α-cristobalite SiO2(101) with 4.9 single silanols per nm², reaction O-MoOCl3* + H2O → O-MoCl3(OH)2* (addition across a double bond; following O-H* + MoOCl4 → O-MoOCl3* + HCl; the grafted Mo is bonded to one O of the surface), 1.63 nm² cell by ωB97M-V//r²SCAN+rVV10 (remark: not checked against measurements; a higher saddle may lie on the way) => activation barrier (from the adsorbed state) 2.08 eV, transition-state energy (relative to the separated reactants) 1.19 eV, reverse barrier 0.61 eV
4H-SiC, nearest-neighbor $\mathrm{F_{i}}$–$\mathrm{B_{C}}$ pair, 4H polytype, charge +1, spin 1/2, on the quasi-cubic site of C, about Cs symmetry, nucleus: Si with 1 F at 1.68 Å and 3 C at 1.82 to 1.84 Å, 2.96 Å from the atom with the most spin by DD-PBE0 on HSE06 geometries (remark: the isotropic part lacks core polarization) => isotropic ²⁹Si hyperfine coupling a -6.17 MHz, axial ²⁹Si hyperfine coupling b (A∥ = a + 2b) -1.41 MHz
θ-Al2O3 (C2/m), interstitial H next to interstitial H, in its lowest form at each charge by DD-r²SCAN (remark: the pair may not be bound; not checked against measurements) => relaxation volume (charge +2, Fermi level at the valence band top) 5.4 Å³, relaxation volume (charge +2, Fermi level at the conduction band bottom) 19.9 Å³, slope of the formation energy with tensile biaxial strain in the (001) plane (charge +2, Fermi level at the valence band top) -156 meV/%, slope of the formation energy with tensile strain under uniaxial stress along [100] (charge +2, Fermi level at the valence band top) -70 meV/%
Hf$_{0.5}$Zr$_{0.5}$O$_2$:Be (Pca2₁, 3.12% cation-site substitution, 1.56% of O sites vacant for charge balance), (001)-oriented film at -2% biaxial strain, single Zr$_{16}$Hf$_{15}$BeO$_{63}$ special quasirandom structure by r²SCAN+rVV10 => volume per cation site 32.65 Å³, mean polar displacement of the anions from their fluorite sites 0.250 Å, mean in-plane stress (positive if tensile) -9.6 GPa
unsupported (010) nanosheet comprising 2 cationic layers of orthorhombic Pca21-ZrO$_2$, polar along c, each face carrying 2 × 2 F in place of 2 O per 27 Å² by one-shot HSE06 on r²SCAN+rVV10 orbitals and geometries (remark: not checked against measurements; the film left that phase as it relaxed, and what it became depends on the search) => excess energy per surface area (mean of both faces, relative to the crystal and free HF and H2O at 0 K) -1.452 J/m², energy relative to the bulk monoclinic (P21/c) phase and free HF and H2O at 0 K -1152.9 meV per cation
Ru(C$_2$H$_5$)_ads → Ru_ads + C$_2$H$_5$_ads on ruthenium (10$\bar{1}$5) by RPBE//rev-vdW-DF2 (remark: this method puts whole depositions too far uphill) => reaction energy (each species adsorbed separately) 0.05 eV
InGaZnO4 (P2/m), Zn on In's site, with its cations ordered, on the In site with 6 O neighbours at a mean 2.19 Å, net spin 1 μB at charge 0 and 0 μB at charge -1, in a metastable form at charge -1 by HSE06 + one-dimensional multiphonon theory (remark: from an extrapolated curve; near or past the s-wave limit, so it only shows fast capture; such values missed their lab check badly, and real capture can be far faster) => direct multiphonon capture cross-section at 300 K (hole capture at charge -1) 1.4e-13 cm², direct multiphonon capture cross-section at 150 K (hole capture at charge -1) 3.1e-13 cm², direct multiphonon capture cross-section at 450 K (hole capture at charge -1) 8.2e-14 cm², direct multiphonon capture coefficient at 300 K (hole capture at charge -1) 1.1e-06 cm³/s, activation energy of the capture cross-section near 300 K (hole capture at charge -1) -0.03 eV
TiN (Fm-3m), in biaxial tension in (111), equal strains in the plane, free along its normal by DFT (r2SCAN) => mean in-plane true stress (at 0.8% biaxial strain) 4.72 GPa, mean in-plane true stress (at 2% biaxial strain) 11.3 GPa, mean in-plane true stress (at 4% biaxial strain) 21.0 GPa, mean in-plane true stress (at 6% biaxial strain) 29.5 GPa, mean in-plane true stress (at 8% biaxial strain) 37.1 GPa
baddeleyite-type HfO$_2$, nearest-neighbor $\mathrm{Sr_{Hf}}$–$\mathrm{C_{O}}$ pair, charge +4, at a 3-fold site of O, C1 symmetry, local vibrational mode: the 2nd highest of 4 by DFT (r2SCAN) => share of the mode's kinetic energy (on the defect's C) 0.72, share of the mode's kinetic energy (on an O 1.28 Å from the defect's C) 0.15, share of the mode's kinetic energy (on an O 1.29 Å from the defect's C) 0.12
bare Si(100), with buckled dimers (p(2×2)), Nb atom (in Cl2Nb; bonded to 2 Cl, and to 3 Si of the surface) of reacted NbCl5 (split into Cl2Nb (on Si) and 3 × Cl (on Si)), coverage 0.85 per nm² by r²SCAN ΔSCF on r²SCAN+rVV10 geometries (remark: not checked against measurements; other products may be lower; less sure, as electrons probably drifted into a level that the hole pulls down; less sure for a transition metal in a compound) => core-level Nb 3d5/2 binding-energy shift (relative to Nb bonded to 5 Cl in gaseous NbCl5) -5.09 eV, final-state (screening) part of the Nb 3d5/2 shift (relative to Nb bonded to 5 Cl in gaseous NbCl5) -2.75 eV
SiH$_2$CH$_3$(a) → SiHCH$_3$(a) + H(a) on the W(110) facet by rev-vdW-DF2 (remark: not checked against measurements) => reaction energy (each species adsorbed separately) -0.36 eV
cyclo[C(CF3)CHC(CF3)OSiO] adsorbed on Ir(211) by rev-vdW-DF2 => net Bader charge on the adsorbate 0.38 e, work function change on adsorption (one adsorbate per 1.82 nm²) 0.15 eV, highest harmonic wavenumber of the adsorbate 3093 cm-1
O-vacancy defect in a sandwich of Ru(0001), amorphous Al$_2$O$_3$ and Ru(0001), within the amorphous Al$_2$O$_3$ layer, d = 3.5 Å from the electrode's outermost plane, interface 1, 3 Al neighbours, 10.5×10¹³ cm^-2 by hybrid DFT (HSE06) (remark: one site in one model; includes a wider rearrangement of the stack; run without spin; only its sign was checked against measurements) => shift of the electron barrier (positive if the effective work function rises) -0.17 eV
the gas-phase dissociative electron attachment e⁻ + Ta(NtBu)F2 → TaF2⁻ + NtBu by B2GP-PLYP-D3(BJ)//ωB97X-D3(BJ) (remark: not checked against measurements; a ground state's spin is unsure) => thermochemical threshold energy at 0 K 4.87 eV
amorphous Si3N4 with 4.3 NH2 and 4.3 NH per nm², reaction C5H7O2* + H2O → Hacac + OH* at a full inhibitor layer of acetylacetone (enol) (bound by Hacac + NH2* → C5H7O2* + NH3; 3.4 per nm²), 1.16 nm² cell, gas at 10 Pa by transition-state theory on ωB97M-V//r²SCAN+rVV10 (remark: r2SCAN+rVV10 missed its lab check on layers' densities and losses; its edge-sharing tetrahedra may be unusually reactive; one patch of a glass that a learned potential made; the slab has a lower form) => Arrhenius activation energy of desorption of the gaseous product (250 °C) 0.55 eV, log10 of the rate constant of desorption of the gaseous product in s⁻¹ (250 °C) 12.5
the gas-phase reaction PH3 + HF → PH2F + H2 by transition-state theory on ωB97M-V//PBE0-D3(BJ) (remark: not checked against measurements; the barrier from the reactants' complex may be much higher) => log10 of the rate per molecule in s⁻¹ under 100 Pa of the co-reactant (200 °C) -24.1, log10 of the rate per molecule in s⁻¹ under 100 Pa of the co-reactant (300 °C) -19.1, log10 of the rate per molecule in s⁻¹ under 100 Pa of the co-reactant (400 °C) -15.7